Computed values

| compound | symmetry | case | theory | remark | result |
|---|---|---|---|---|---|
| a-InGaZnO4 with OH coverage of 6.9 nm⁻² | - | surface Zn atom (bonded to 4 O, and to O of the adsorbate; 2.5 Å below the adsorbate-free surface's top heavy atom) beside reacted CO2 (turned into CHO3 (with OH from the slab, on In and Zn)), coverage 0.86 per nm² | HSE06 ΔSCF on r2SCAN+rVV10 geometries | its lab check passed, but had no case like this; one small patch, and a learned potential made the glass; the surface is metastable, as it has a lower form; its calibration, in a metal, may not carry over; other products may be lower | Zn 2p3/2 XPS binding energy referred to the vacuum level of the surface before adsorption and calibrated to a single measured peak 1026.14 eV |
| the gas-phase reaction SeEt2 + HF → SeEtF + C2H6 | - | - | transition-state theory on CCSD(T)//PBE0-D3(BJ) | not checked against measurements; the barrier from the reactants' complex may be much higher | log10 of the pseudo-first-order rate coefficient (s⁻¹) at 200 °C under 100 Pa of the co-reactant -31.3; log10 of the pseudo-first-order rate coefficient (s⁻¹) at 300 °C under 100 Pa of the co-reactant -25.2; log10 of the pseudo-first-order rate coefficient (s⁻¹) at 400 °C under 100 Pa of the co-reactant -20.9 |
| wurtzite AlN doped with 16.7% B on the cation sites, with the dopants aligned in continuous columns along the c axis | - | stress-free, Al40B8N48 cell | HSE06 | not checked against measurements | lattice parameter a 3.021 Å; unit-cell dimension along the c axis 4.811 Å |
| MoCl5/a-Al2O3 with 7.2 surface OH groups per nm² | - | coverage 0.90 per nm², intact | RPBE-D3//r2SCAN+rVV10 | not checked against measurements; one small patch, and a learned potential made the glass; the surface is metastable, as it has a lower form | adsorption energy, negative when adsorption is favourable -1.79 eV |
| N,N'-dimethylacetamidinate (Me-amd) dissociation Al(Me-amd)(CH3)2* → Al(CH3)2* + Me-amd* on Al/Ni-terminated NiAl(110) | - | Me-amd: N,N'-dimethylacetamidinate | harmonic transition-state theory on optB88-vdW//rev-vdW-DF2 | the same calculation in rev-vdW-DF2 missed its lab check on barriers | log10 of the rate constant of the forward reaction in s⁻¹ at 200 °C 9.7; log10 of the rate constant of the forward reaction in s⁻¹ at 300 °C 10.4; log10 of the rate constant of the forward reaction in s⁻¹ at 400 °C 10.8; log₁₀(k_−1/s⁻¹), reverse step, per site with θ = 1 for each reacting adsorbate, T = 300 °C 9.6; log10 of the reactive uptake coefficient per gas-surface collision at T = 300 °C 0.0 |
| SrTiO3 crystallized in a perovskite lattice | - | (001) film clamped to the lattice of BaSnO3, space group Ima2, pseudocubic axes a ≤ b | PBEsol on r2SCAN+rVV10 geometries | this method missed its lab check | ε∞,aa 5.00; high-frequency relative permittivity ε∞ in the b direction 5.00; high-frequency dielectric constant along c 5.52 |
| gaseous [MgBr2]2 | - | name: magnesium dibromide dimer | PBE0-D3(BJ)//ωB97X-D3(BJ) | not checked against measurements | first adiabatic ionization energy 9.47 eV; EA_v 0.77 eV; adiabatic electron affinity EA_ad (anion undergoes rearrangement) 1.91 eV; vertical electron detachment energy of the rearranged anion 2.81 eV |
| cubic rocksalt (B1) Al0.67Sc0.33N with 2.08% boron substitution on the cation sublattice | - | stress-free, one quasi-random Al31Sc16BN48 cell | r2SCAN+rVV10 | - | volume/cation 18.74 Å3 |
| CoSi2 | #225 | O at an interstitial site | r²SCAN | - | relaxation volume V_rel calculated with a supercell of 192 lattice sites 10.4 Å3; shortest defect–Si distance 1.65 Å; Q_Bader(O), defect atom -1.69 e |
| Ti(HCl)(NH) adsorbed on N/Ti-terminated TiN(100) | - | - | r2SCAN+rVV10//rev-vdW-DF2 | the same calculation in rev-vdW-DF2 missed its lab check | energy of formation from Ti(s), HCl(g), NH3(g) and H2(g) 0.14 eV |
| monoclinic Hf0.5Zr0.5O2, space group P21/c, anion-doped with nitrogen (9.38% of anion sites) and containing 4.69% compensating oxygen vacancies | - | stress-free, one quasi-random Hf16Zr16O55N6 cell | r2SCAN+rVV10 | - | density 7.859 g/cc; effective polar phonon frequency ω_eff 350 cm-1 |
| amorphous In-Ga-Zn oxide (In:Ga:Zn = 5:1:6) | - | In atom (neighbours O at 2.05, 2.12, 2.17, 2.17 and 2.20 Å; nearest metal Zn at 2.96 Å; 2.46 Å from the defect) at an O vacancy (charge +2; the missing O was bonded to 3 In; nearest metals In at 2.3 Å, In at 2.5 Å, In at 3.0 Å, In at 3.2 Å and In at 3.3 Å) | HSE06 ΔSCF on r2SCAN geometries | not checked against measurements; a learned potential made the glass; includes a lasting rearrangement of the glass; without the cell's charged background, about 0.2 eV higher per unit of positive charge | core-electron binding energy shift ΔCEBE of In 3d from the In mean in the defect-free film 0.34 eV |
| polar orthorhombic (Pca21) ZrO2 with Nd on 6.25% of the cation sites and compensating vacancies on 1.56% of the O sites | - | (111) film at 0% biaxial strain, one quasi-random Zr30Nd2O63 cell, single domain, axis 1 the long one and 3 along the polarization as counted from fluorite | LDA | not checked against measurements | effective d33 of a film clamped by its substrate, along the film normal -2.15 pm/V |
| monolayer MoS2 | - | one impact of a neutral 25 eV H atom, incident along the normal, on a line that passes 1.44 Å from S at the top and 1.89 Å from S at the top, slab at 0 K | r2SCAN molecular dynamics | not checked against measurements; one trajectory, not a mean | number of broken bonds remaining in the slab 0.00 |
| Ni2Si | #62 | 0.2 at.% excess Ni | PBEsol + dilute-defect thermodynamics | the same calculation in r2SCAN missed its lab check on diffusion in compounds | Q_eff (E_f + Em) for diffusion via Ni vacancies, ∥ a, 300 °C 2.58 eV; total effective activation energy Qa for diffusion parallel to the a axis by the Si antisite/vacancy defect pair at 300 °C, sum of formation and migration terms 5.64 eV; apparent activation energy of a-axis diffusion by the Ni interstitial mechanism at 300 °C, including defect formation and migration 3.34 eV; apparent activation energy of a-axis diffusion by the Si interstitial mechanism at 300 °C, including defect formation and migration 5.75 eV |
| NO/NiSi(010) adlayer (Ni/Si-terminated substrate, axes b < a < c) | - | 1.16 nm² cell | rev-vdW-DF2 | at best metastable in rev-vdW-DF2 | work function at a coverage of 13.9 per nm² 6.17 eV; average Bader charge per adsorbate at a coverage of 13.9 nm⁻² -0.78 e |